Simulation summary

r²SCAN run on ZnSnTe2, neutral tellurium vacancy (V(Te)) (next to 3 Zn) in a sheet, 36 atoms per supercell, pure elements as reference finished: formation energy = 2.8 eV
r2SCAN+rVV10 run on orthorhombic SiP2 (space group Pnma), 2D slab, 2-layer-thick film finished: EA = 4.2 eV
BEEF-vdW run on Pd5GaP (space group P4/mmm), In substituting for Ga, 1 in 4 finished: density of states within about 0.4 eV of the Fermi energy = 0.216 states/eV per atom
r²SCAN run on CoFeMn2 (space group I4/mmm), (100) face, thickness t = 3.4 Å finished: work function φ = 4.0 eV
r²SCAN run on BiSr2I (space group R-3m) finished: me* = 0.39 m_0
r²SCAN run on VAg2AsO6 (space group P-1), vanadium-site niobium (Nb(V)), 1/4 substitution finished: substitution energy E_sub = -1.1 eV
HSE06 run on Sr4Ba2Te5S (space group P-1) finished: avg. distance from Te to its 6 NNs = 3.389 angstrom
LDA run on AgS2 (space group Fmmm), silver-site cadmium (Cd(Ag)), 1/10 substitution (remark: doubtful: it includes the strain energy of another functional's geometry) finished: substitution energy E_sub = 0.0 eV